Simulation summary

According to DFT-PBEsol, the (10-10) surface of Mg5In (R32) (9.5 Å film) has a surface energy of 0.75 J m⁻².

According to DFT-r2SCAN, a tetragonal Ru3RhAl4(100) slab (I4/mmm) (4.2 Å thick film) has a surface energy of 2.56 J m⁻².

According to DFT-HSE06, a corundum-type indium sulfide(11-20) slab (9.9 Å thick film) has a surface energy of 0.48 J m⁻².

According to DFT-PBEsol, the (11-20) surface of SrAg2Te2 (P-3m1) (11.6 Å film) has a surface energy of 0.40 J m⁻².